- reaction Ru(CH2CHCHCH2)(PhEt)* + O* → Ru(CH2CHCHCH)(PhEt)* + OH* on Ru(10-15), PhEt: ethylbenzene: harmonic transition-state theory on rev-vdW-DF2 (remark: this method missed its lab check on barriers; a lower path, on which other bonds change too, may exist; a much lower path may exist; further bonds break past the saddle) log10 of the forward rate constant in s⁻¹ at 200 °C, per site at unit coverages -8.1, log10 of the forward rate constant in s⁻¹ at 300 °C, per site at unit coverages -4.6, log10 of the forward rate constant in s⁻¹ at 400 °C, per site at unit coverages -2.1, log10 of the backward rate constant in site⁻¹ s⁻¹ at 300 °C and unit coverages -14.6
- HfSi in Pnma, (101) surface, outer planes as cut: Hf/Hf/HfSi/Si at depths of 0.0/0.4/1.5/1.9 Å, axes: 6.9 × 3.8 × 5.2 Å: r²SCAN+rVV10//rev-vdW-DF2 (remark: not checked against measurements) electron work function 3.78 eV
- amorphous In-Ga-Zn-O (In:Ga:Zn = 1:3:2), O atom (neighbours Ga at 1.85 Å (which has 4 O), Zn at 2.05 Å (5 O), In at 2.19 Å (4 O), In at 2.39 Å (6 O); 2.62 Å from the defect) at interstitial H (charge -1; as H on metal; nearest metals In at 1.8 Å, Zn at 2.0 Å, In at 2.8 Å, Ga at 2.9 Å and Zn at 3.2 Å): HSE06 ΔSCF on r²SCAN geometries (remark: not checked against measurements; a learned potential made the glass; usually not the lowest form at this charge; without the cell's charged background, about 0.2 eV higher per unit of positive charge) O 1s BE shift vs. mean O BE of the defect-free film -0.46 eV
- C at the Σ11 (113)[1-10] symmetric tilt grain boundary in bcc Mo, most stable interstitial site, one solute atom per 0.99 nm²: r2SCAN (remark: this method missed its lab check) E_seg vs. interstitial solute in bulk Mo (E_seg < 0: segregation favored) -3.07 eV
- gas-phase dissociative electron attachment e⁻ + Ga(SiMe3)Cl2 → GaCl2⁻ + SiMe3: PBE0-D3(BJ)//ωB97X-D3(BJ) (remark: not checked against measurements) 0 K thermochemical threshold energy 0.08 eV
- gaseous Nb(OEt)4⁺, singlet, cation of: tetraethoxoniobium: ωB97X-D3(BJ) r(Nb-O) (center to ligand) 1.817 Å, θ_min(O–Nb–O) 109 deg, largest O–Nb–O bond angle 110 deg
- β1-ZnNi: r²SCAN with spin–orbit coupling (remark: not checked against measurements) total Fermi surface area, summed over both spins 31.1 Å⁻², ⟨vF⟩ 8.33 ×10⁵ m/s, density of states at the Fermi level 0.273 states/(eV atom)
- Si(100)-(2×1), with one H on each dimer atom, then modified (H replaced by Cl: 0.8 per nm²), recoil ejection of SiCl from the surface, kick along the outward normal to the group SiCl as a whole, which has 3 Si-Si bonds to the surface and whose Si lies 1.94 Å below the highest atom, 1.18 nm² cell at 0 K, one trajectory after a recoil of 9.692 eV: r²SCAN molecular dynamics change in potential energy ΔU at t = 116.77 fs 7.48 eV, change in potential energy ΔU at t = 149.77 fs 7.81 eV
- P21/c ZrO₂ with 6.25% of the cations replaced by Dy, charge-balanced by O vacancies at 1.56% site concentration, unstressed, disorder represented by a single Zr₃₀Dy₂O₆₃ quasirandom cell: r²SCAN+rVV10 (remark: not checked against measurements) mean optical dielectric constant 4.79
- O vacancy with 2 added F atoms near the amorphous HfO₂/amorphous In₃GaZn₂O₈ interface, in the amorphous In₃GaZn₂O₈, 0.5 Å away from interface 1: HISS (remark: one site in one model; not checked against measurements) −ΔE for the capture of 2 free F atoms, with q = 0 before and after capture 9.93 eV, total binding energy with respect to 2 isolated F atoms (positive = stable), Fermi level at the a-In₃GaZn₂O₈ conduction band edge 9.93 eV
- the reaction 1/2 [NiCl2]2(g) + 8 SiH2Cl2(g) → NiSi2(s) + 6 SiHCl3(g) + 5 H2(g): ωB97M(2) with measured sublimation enthalpies and rev-vdW-DF2's formation energy of the solid (remark: the same calculation in ωB97M-V missed its lab check) ΔH(298 K) of reaction -3.59 eV
- gaseous MnMe(CO)2⁻, quartet, anion of: dicarbonyl(methyl)manganese: PBE0-D3(BJ)//ωB97X-D3(BJ) (remark: the doublet is spin-contaminated, so the true gap may differ much) change in electronic energy from quartet to doublet 0.47 eV
- isolated neutral Br–Sn atom pair, lowest-lying state found, central collision (b = 0), energy in the centre-of-mass frame: scalar-relativistic r²SCAN (remark: not checked against measurements) apsis of the collision at 1 eV 1.913 Å, apsis of the collision at 3 eV 1.840 Å, apsis of the collision at 10 eV 1.677 Å, apsis of the collision at 30 eV 1.455 Å, apsis of the collision at 100 eV 1.165 Å, apsis of the collision at 300 eV 0.917 Å
- second intermediate in the aqueous cleavage of the Ge-N bond of Ge(OH)3-NHGe(OH)3 (a cluster model of the oxidised surface of a nitride of Ge) by HF, 3 further explicit waters, etchant at 1 mol/L, associative path; at this point: adduct: B3LYP-D4/C-PCM interatomic distance r(Ge-N) for the bond to the departing group 2.044 Å, length of the new Ge-F bond 1.852 Å, angle θ between the newly formed bond and the bond to the leaving group (LG) 179 deg
- zincblende SiGe, H interstitial (Hᵢ), alloy with ordered site occupancies, energetically preferred defect structure taken separately for each charge: HSE06 (remark: not checked against measurements) variation in defect formation energy with Fermi level at the top of the valence band, charge state +1, isotropic volume change of -1.5% 88 meV, variation in defect formation energy with Fermi level at the top of the valence band, charge state +1, isotropic volume change of +1.5% -84 meV, change in defect formation energy at -2% biaxial strain in the (001) plane, most favorable orientation, charge state +1, Fermi level at the VBM 245 meV, change in defect formation energy at +2% biaxial strain in the (001) plane, most favorable orientation, charge state +1, Fermi level at the VBM 24 meV, formation enthalpy change of the defect in charge state +1 with uniaxial loading along [110] to -1% strain, preferred orientation, Fermi energy at the valence-band edge 91 meV, formation enthalpy change of the defect in charge state +1 with uniaxial loading along [110] to +1% strain, preferred orientation, Fermi energy at the valence-band edge -11 meV
- gas-phase reaction CH3C(O)OH + SiH(OSiH3)3 → H2 + Si(OSiH3)3(OC(O)(CH3)), second reactant: a molecular model of a hydride; surface modeled: silica: transition-state theory with Eckart tunneling on PW6B95-D3(BJ)//ωB97X-D3(BJ) (remark: not checked against measurements) log₁₀[k∞(100 °C)/(cm³ molec⁻¹ s⁻¹)] -27.1, log₁₀[k∞(200 °C)/(cm³ molec⁻¹ s⁻¹)] -24.6, log₁₀[k∞(300 °C)/(cm³ molec⁻¹ s⁻¹)] -23.0, log₁₀[k∞(400 °C)/(cm³ molec⁻¹ s⁻¹)] -21.8
- amorphous In-Ga-Zn-O (In:Ga:Zn = 4:1:1), O atom (bonded to 3 In and 1 Ga; 3.53 Å from the defect) at an O vacancy (charge +2; the missing O was bonded to 3 In and 1 Ga; nearest metals Ga at 1.6 Å, In at 2.1 Å, In at 2.5 Å, In at 2.8 Å and In at 3.3 Å): r2SCAN (remark: such values missed their lab check; a learned potential made the glass; the sign means little, as η is near 1) C_Q(¹⁷O) 1.50 MHz, quadrupole asymmetry parameter η 0.96
- gas-phase dissociative electron attachment e⁻ + BMe(NMe2)2 → BMe(NMe2)⁻ + NMe2: ωB97M-V//ωB97X-D3(BJ) (remark: not checked against measurements) 0 K thermochemical threshold energy 4.78 eV
- isolated neutral La–Tl atom pair, lowest-lying state found, measured from the free-atom dissociation limit: scalar-relativistic Hartree-Fock (remark: not checked against measurements; lacks spin-orbit coupling, which matters here) V(r = 1.2 Å) 163.6 eV, V(r = 1.3 Å) 111.1 eV, V(r = 1.4 Å) 77.07 eV, V(r = 1.5 Å) 54.25 eV, V(r = 1.6 Å) 38.57 eV, V(r = 1.8 Å) 19.82 eV
- hydroxylated α-cristobalite SiO₂(101) (single silanols, 4.9 OH/nm²), surface Si atom (bonded to 4 O; 2.3 Å below the surface's top heavy atom; one of 4 alike): r²SCAN ΔSCF on r²SCAN+rVV10 geometries (remark: its lab check passed, but had no case like this) Si 2p3/2 core-electron binding energy (CEBE) relative to vacuum after calibration to a single measured line 108.73 eV, ΔEB(Si 2p3/2) relative to the substrate line 0.09 eV, Si 2p3/2 BE shift from the substrate line (initial-state part only) 0.04 eV, Si 2p3/2 XPS shift due to final-state effects, measured from the substrate's own peak 0.05 eV
- otherwise H-terminated 4H-SiC(0001̄), reaction SiH2(g) + CH3* → CH2(SiH3)* (insertion in a surface bond) at a surface C atom, neighbouring C capped by H, 0.98 nm² simulation cell: RPBE//r²SCAN+rVV10 (remark: not checked against measurements; a structure isn't fully relaxed) pre-reaction adsorption energy, negative when bound -0.16 eV, reaction energy with the separated reactants as the zero of energy, to the product -1.81 eV
- Zn₅La in P6/mmm, r2SCAN lattice parameters and atomic positions: LAK a-axis ρ₀λ figure of merit in the constant-mean-free-path approximation 20.1 ×10⁻¹⁶ Ω m², ρ₀λ product along c (constant mean free path approximation) 14.3 ×10⁻¹⁶ Ω m², product of bulk resistivity and electron mean free path ρ0λ (constant λ, conductivity averaged over directions) 17.7 ×10⁻¹⁶ Ω m²
- GaEt3 adsorbed on hydroxylated rutile SnO2(110), with 4.7 terminal OH and 4.7 bridging OH per nm², not dissociated, surface concentration 0.78E14 cm-2: r²SCAN+rVV10 (remark: not checked against measurements; the gap nearly closes, so it's sensitive to the cell and method; depends on the slab's thickness; at best metastable, as a reacted form is lower in r2SCAN+rVV10) E_ads (negative for stable adsorption) -1.04 eV
- NH₃(a) + Br(a) → NH₂(a) + HBr(a) on NbSi₂(101̄2) (Si-terminated): optB88-vdW//rev-vdW-DF2 (remark: the same calculation in rev-vdW-DF2 missed its lab check) Ea relative to separately adsorbed reactants 1.36 eV
- hydroxylated α-Al2O3(0001), with 15.3 bridging OH per nm², band of the antisymmetric C-H stretch of CH3 bonded to N (the lower in wavenumber of 2 such; 2 modes per cell) at the reacting site after the step O-H* + SiMe2(NMe2)2 → O-SiMe2(NMe2)* + HNMe2, 1.4 nm² cell: r²SCAN+rVV10 (remark: such values missed their lab check in r2SCAN+rVV10; the product may have lower forms) harmonic frequency ω of the band's lowest-frequency mode 2988 1/cm, harmonic vibrational frequency of the band's highest mode 3001 1/cm
- amorphous In-Ga-Zn oxide (In:Ga:Zn = 3:1:1), In atom (neighbours O at 2.08, 2.13, 2.19, 2.22, 2.27 and 2.40 Å; nearest metal Ga at 3.08 Å; 4.6 Å from the defect) at an O vacancy holding two H (charge +1; as two H on metals; the missing O was bonded to 1 In and 3 Zn; nearest metals Zn at 2.0 Å, Zn at 2.1 Å, In at 2.2 Å, Zn at 2.8 Å and Zn at 3.3 Å): HSE06 on r²SCAN geometries (remark: a learned potential made the glass; the structure isn't a minimum in HSE06; this form is never the stable one in HSE06) site-projected s spin magnetisation (PAW sphere) -0.002 electrons, p spin population ρp inside the atom's PAW sphere 0.000 electrons, spin-up minus spin-down d occupation in the atom's PAW sphere 0.002 electrons
- AlN in non-crystalline form, reaction Al-N + NH3 → Al-NH2 + H-N of one molecule with one Al-N bond, lowest value found among bonds of this type: PBE0-D3(BJ) on r²SCAN+rVV10 geometries (remark: the same calculation in r2SCAN+rVV10 missed its lab check on reaction energies; a learned potential made the glass; the search is unsure in glasses with a metal; the attacked bond doesn't fully break; includes a lasting rearrangement of the glass) energy of the product minus that of the free molecule plus the empty glass -1.07 eV
- gaseous FeI3⁻, anion of: iron triiodide: ωB97M-V//ωB97X-D3(BJ) ground-state 2S + 1 value 5
- the gas-phase ion-pair formation e⁻ + SiF2(NEt2) → SiF(NEt2)⁺ + F⁻ + e⁻: ωB97M-V//ωB97X-D3(BJ) (remark: not checked against measurements) 0 K thermochemical threshold energy 9.51 eV
- single Ru adatom on bare wurtzite ZnO(10-10), before reaction with the surface: HSE06+D3(BJ)//r²SCAN+rVV10 (remark: the same calculation in r2SCAN+rVV10 missed its lab check; rests on an intact structure that is metastable against reacting with the surface) binding energy relative to the free atom (positive = bound) 1.97 eV
- gas-phase reaction SnMe3F → SnMe3 + F: a collision-limit estimate on PBE0-D3(BJ) (remark: not checked against measurements) upper-limit estimate of log10(k∞ / s⁻¹) at T = 200 °C -38.6, upper-limit estimate of log10(k∞ / s⁻¹) at T = 300 °C -28.9, upper-limit estimate of log10(k∞ / s⁻¹) at T = 400 °C -22.0
- a-InGaZnO₄ model prepared by cooling at 270 K/ps, In atom (neighbours O at 2.06, 2.15, 2.20, 2.37 and 2.37 Å; nearest metal Ga at 3.30 Å; 4.27 Å from the defect) at an O vacancy (charge +1; the missing O was bonded to 1 In and 2 Zn; nearest metals Zn at 1.9 Å, Zn at 2.0 Å, In at 2.7 Å, Ga at 3.6 Å and Zn at 3.6 Å): LAK on r²SCAN geometries (remark: a learned potential made the glass; this form is never the stable one in HSE06) site-projected s spin magnetisation (PAW sphere) 0.002 electrons, p spin population ρp inside the atom's PAW sphere 0.000 electrons, spin-up minus spin-down d occupation in the atom's PAW sphere 0.000 electrons